Calculated properties

r2SCAN run on Ti₂Mo₄ZnGeC₄ (No. 187) finished: volume per atom = 12.0 A^3/atom
r2SCAN run on Ag₆Ti₂SnS₉ (No. 146) finished: volume per atom = 20.5 A^3/atom
PBEsol run on Os₂GeSi₂(021) slab (No. 60) finished: surface energy = 2.13 J/m²
r2SCAN run on Ni₂Pt (No. 12) finished: volume per atom = 12.5 A^3/atom
r2SCAN run on antifluorite K₂O finished: bulk modulus B_0 = 33 GPa
r2SCAN run on CoAl₃ (No. 62) finished: shear modulus μ = 57 GPa, Young's modulus E = 148 GPa
r2SCAN run on CrMn₁₁P₂₃N (No. 1) finished: shear modulus μ = 108 GPa, Young's modulus E = 251 GPa
r2SCAN run on Ni₂FeO₄ (No. 227) finished: theoretical density = 5.73 g cm⁻³, decomposition energy (negative if stable) = -10 meV per atom, cohesive energy per atom = 4.98 eV/atom, density of states at the Fermi level = 0.37 per eV per atom
r2SCAN run on TaIr₄Ge (No. 139) finished: formation energy per atom = -0.45 eV/atom
a fit to the RPA's screening (on r²SCAN's bands) run on V₂O₅ (No. 12) finished: inverse screening length μ = 1.33 Å⁻¹
r2SCAN run on Ca2YTh3Sb6 (C2/c) finished: theoretical density = 6.86 g cm⁻³, decomposition energy (negative if stable) = 2 meV per atom, cohesive energy per atom = 4.69 eV/atom, density of states at the Fermi level = 0.24 per eV per atom
r2SCAN run on BaBeO₂ (No. 122) finished: formation energy per atom = -2.71 eV/atom
r²SCAN, against HSE06's band edges run on Cu2ThTi2O7 (C2/m), Cu vacancy finished: acceptor energy level E_A measured from the top of the valence band = 0.27 eV, distance of the deepest charge transition level from the closer band edge = 0.27 eV
RPBE run on Mn₂FeRh₄Sb(110) slab (No. 141) (remark: relaxed again to a c axis 6% longer than its try's) finished: RPBE adsorption energy of O = -0.12 eV
r2SCAN run on CuMg₂InTe₄ (No. 121) finished: formation energy per atom = -0.69 eV/atom
r2SCAN run on Ru₄ZnSi₃ (No. 229) finished: theoretical density = 9.19 g cm⁻³, decomposition energy (negative if stable) = 38 meV per atom, cohesive energy per atom = 5.60 eV/atom, density of states at the Fermi level = 0.45 per eV per atom
r2SCAN run on MnNiRh2Ga2 (Immm), (110) surface finished: vacuum work function = 4.23 eV
r2SCAN run on Cs2Ir5O10 (Amm2) (remark: the magnetic order is undecided) finished: magnetic moment = 0.18 μB/atom
r2SCAN run on Sm₃Pd₃Ga₈(001) slab (No. 71) (remark: on (001), nearest to Ga) finished: r2SCAN dissociative adsorption energy of H₂ (adjacent fragments) = -0.68 eV
r2SCAN run on Hf₃PdSb₇ (No. 11) finished: shear modulus μ = 51 GPa, Young's modulus E = 130 GPa
r2SCAN run on Ni₆Ge₂Si (No. 189) finished: theoretical density = 8.40 g cm⁻³, decomposition energy (negative if stable) = -13 meV per atom, cohesive energy per atom = 4.85 eV/atom, density of states at the Fermi level = 0.26 per eV per atom
r2SCAN run on Li7Ba6Cu3MgGe4Si2S24 (P1) finished: calculated bandgap = 2.04 eV
r2SCAN run on AcZr₂N₃ (No. 164) finished: bulk modulus B_0 = 188 GPa
HSE06 run on PbZrSiO₅ (No. 15) finished: calculated minimum direct energy gap = 4.87 eV